{"compound": "tetragonal Cs2GeF4Br2", "space_group": "I4/mmm, #139", "method": "HSE12s", "elastic stiffness c44 [GPa]": 2.48, "frequency of the highest optical mode at Γ in the computed cell [cm^-1]": 609.5, "Poisson's ratio (Voigt–Reuss–Hill average)": 0.346, "polycrystalline longitudinal sound velocity [km s⁻¹]": 2.220, "polycrystalline transverse sound velocity [km s⁻¹]": 1.078, "ΘD (elastic) [K]": 117.0}
{"compound": "cubic TaNiCuAl", "space_group": "F-43m, #216", "method": "WC", "elastic stiffness c44 [GPa]": 99.42, "Poisson's ratio (Voigt–Reuss–Hill average)": 0.359, "polycrystalline longitudinal sound velocity [km s⁻¹]": 5.196, "polycrystalline transverse sound velocity [km s⁻¹]": 2.438, "ΘD (elastic) [K]": 344.2}
{"compound": "rhombohedral ordered Mg0.2Cd0.2Zn0.6Te", "space_group": "R3m, #160", "method": "SevenNet-0 (machine-learned potential)", "elastic stiffness c44 [GPa]": 11.14, "Poisson's ratio (Voigt–Reuss–Hill average)": 0.350, "polycrystalline longitudinal sound velocity [km s⁻¹]": 3.361, "polycrystalline transverse sound velocity [km s⁻¹]": 1.616, "ΘD (elastic) [K]": 170.7}
{"compound": "CdHgZn2Se4", "space_group": "P3m1", "method": "DFT (PBEsol)", "elastic stiffness c44 [GPa]": 15.74, "Poisson's ratio (Voigt–Reuss–Hill average)": 0.349, "polycrystalline longitudinal sound velocity [km s⁻¹]": 3.612, "polycrystalline transverse sound velocity [km s⁻¹]": 1.740, "ΘD (elastic) [K]": 198.3}
{"compound": "Sr2PtZn", "space_group": "R3m", "method": "PET-OMAD-S (machine-learned potential)", "elastic stiffness c44 [GPa]": 12.49, "Poisson's ratio (Voigt–Reuss–Hill average)": 0.278, "polycrystalline longitudinal sound velocity [km s⁻¹]": 3.084, "polycrystalline transverse sound velocity [km s⁻¹]": 1.710, "ΘD (elastic) [K]": 178.7}
{"compound": "tetragonal ZrMo5C6", "space_group": "P4/mmm, #123", "method": "PET-MAD-S 1.6 (machine-learned potential)", "elastic stiffness c44 [GPa]": 95.07, "Poisson's ratio (Voigt–Reuss–Hill average)": 0.314, "polycrystalline longitudinal sound velocity [km s⁻¹]": 7.420, "polycrystalline transverse sound velocity [km s⁻¹]": 3.862, "ΘD (elastic) [K]": 582.8}
{"compound": "tetragonal ordered GaP0.25As0.5Sb0.25", "space_group": "I-4, #82", "method": "GFN1-xTB (tight binding)", "elastic stiffness c44 [GPa]": 36.20, "Poisson's ratio (Voigt–Reuss–Hill average)": 0.294, "empirically estimated Vickers hardness [GPa]": 4.296, "polycrystalline longitudinal sound velocity [km s⁻¹]": 4.471, "polycrystalline transverse sound velocity [km s⁻¹]": 2.415, "ΘD (elastic) [K]": 275.4}
{"compound": "SnGe5N8", "space_group": "F-43m", "method": "DFT (PBEsol)", "elastic stiffness c44 [GPa]": 193.7, "Poisson's ratio (Voigt–Reuss–Hill average)": 0.241, "empirically estimated Vickers hardness [GPa]": 20.74, "polycrystalline longitudinal sound velocity [km s⁻¹]": 7.754, "polycrystalline transverse sound velocity [km s⁻¹]": 4.529, "ΘD (elastic) [K]": 682.5}
{"compound": "LiLa2AuO2Se2", "space_group": "P-4m2", "method": "MACE-MPA-0 (machine-learned potential)", "elastic stiffness c44 [GPa]": 8.72, "Poisson's ratio (Voigt–Reuss–Hill average)": 0.364, "polycrystalline longitudinal sound velocity [km s⁻¹]": 3.647, "polycrystalline transverse sound velocity [km s⁻¹]": 1.685, "ΘD (elastic) [K]": 210.2}
{"compound": "tetragonal ordered Zr0.5Ti0.5ZnSi2", "space_group": "P4mm, #99", "method": "PET-OMAD-S (machine-learned potential)", "elastic stiffness c44 [GPa]": 86.02, "Poisson's ratio (Voigt–Reuss–Hill average)": 0.225, "polycrystalline longitudinal sound velocity [km s⁻¹]": 6.494, "polycrystalline transverse sound velocity [km s⁻¹]": 3.866, "ΘD (elastic) [K]": 519.9}
{"compound": "tetragonal Sr2HfSe4", "space_group": "I4/mmm, #139", "method": "DFT (PBEsol)", "elastic stiffness c44 [GPa]": 12.51, "Poisson's ratio (Voigt–Reuss–Hill average)": 0.327, "polycrystalline longitudinal sound velocity [km s⁻¹]": 3.870, "polycrystalline transverse sound velocity [km s⁻¹]": 1.963, "ΘD (elastic) [K]": 214.3}
{"compound": "trigonal BaMoBiO6", "space_group": "P312, #149", "method": "SevenNet-l3i5 (machine-learned potential)", "elastic stiffness c44 [GPa]": 23.29, "Poisson's ratio (Voigt–Reuss–Hill average)": 0.342, "polycrystalline longitudinal sound velocity [km s⁻¹]": 4.152, "polycrystalline transverse sound velocity [km s⁻¹]": 2.034, "ΘD (elastic) [K]": 261.5}
{"compound": "rhombohedral BaSrAuGa", "space_group": "R3m, #160", "method": "PET-MAD-S 1.6 (machine-learned potential)", "elastic stiffness c44 [GPa]": 0.46, "Poisson's ratio (Voigt–Reuss–Hill average)": 0.344, "polycrystalline longitudinal sound velocity [km s⁻¹]": 1.972, "polycrystalline transverse sound velocity [km s⁻¹]": 0.963, "ΘD (elastic) [K]": 95.94}
{"compound": "hexagonal NaCaP", "space_group": "P-62m, #189", "method": "PET-MAD-S 1.6+D3(BJ) (machine-learned potential)", "elastic stiffness c44 [GPa]": 40.99, "Poisson's ratio (Voigt–Reuss–Hill average)": 0.194, "polycrystalline longitudinal sound velocity [km s⁻¹]": 6.457, "polycrystalline transverse sound velocity [km s⁻¹]": 3.978, "ΘD (elastic) [K]": 466.5}
{"compound": "tetragonal Na2AuH5", "space_group": "I4mm, #107", "method": "PET-OMat-S (machine-learned potential)", "elastic stiffness c44 [GPa]": 11.58, "Poisson's ratio (Voigt–Reuss–Hill average)": 0.233, "polycrystalline longitudinal sound velocity [km s⁻¹]": 2.917, "polycrystalline transverse sound velocity [km s⁻¹]": 1.721, "ΘD (elastic) [K]": 243.3}
{"compound": "tetragonal Si3GeSn2", "space_group": "I-4m2, #119", "method": "GFN1-xTB (tight binding)", "elastic stiffness c44 [GPa]": 32.44, "Poisson's ratio (Voigt–Reuss–Hill average)": 0.328, "empirically estimated Vickers hardness [GPa]": 4.135, "polycrystalline longitudinal sound velocity [km s⁻¹]": 5.028, "polycrystalline transverse sound velocity [km s⁻¹]": 2.542, "ΘD (elastic) [K]": 287.3}